Simulation summary

Crystal	Symmetry	System	Theory	Remark	Result
AlIn2Se3 (aluminum indium selenide)	P1, triclinic	+3.6% uniaxial deformation along [010], cell otherwise fixed	r2SCAN+D3(BJ)	-	energy relative to the unstrained cell 8.236 meV/atom; uniaxial stress, positive in tension 2.596 GPa
VTa2SiC4	R3m	-	SevenNet-l3i5 (machine-learned potential)	-	energy of formation -0.23 eV/atom
intermetallic Np2Rh2Al	P4/mbm, tetragonal	-	PET-OMat-S (machine-learned potential)	-	lowest optical phonon at the zone centre (negative if imaginary) 47.94 cm⁻¹
beta-Co2P2O7	-	-	HSE06	-	calculated band gap 4.62 eV
intermetallic VFe8	I4/mmm, tetragonal	(001) in-plane biaxial strain of +1.5%	PBEsol	doubtful	volume 11.2 Å³/atom
intermetallic La2Ru3CoPb4	P-4m2, tetragonal	-	HSE06	without LO-TO splitting	top optical phonon 231 cm-1
BaZnGeS4	P21/m, monoclinic	-	PET-OMAD-S (machine-learned potential)	-	volume 23.9 Å³/atom
AgMnTe2 (silver manganese telluride)	Cm, monoclinic	-	PBEsol	-	calculated band gap 0.00 eV